| Crystal | Space group | System | Theory | Remark | Mean density of states in a window of roughly ±0.4 eV centred on EF [states/eV per atom] |
|---|---|---|---|---|---|
| cubic Si4Ge3C | P-43m | - | optB88-vdW | - | 0.086 |
| tetragonal MgMnN2 | I-42d | Li-for-Mg substitution (Li_Mg), x_Li = 25% | DFT (PBE) | doubtful | 0.576 |
| trigonal Hf3TaNb2C6 | P-3m1 | neutral interstitial O atom (O_i), calculated in a cell of 36 atoms | DFT (PBE) | - | 0.290 |
| tetragonal HfZrTiN3 | I4mm | O-for-N substitution (O_N) (next to 4 Hf, 1 Ti and 1 Zr), x_O = 16.7% | DFT (PBE) | - | 0.377 |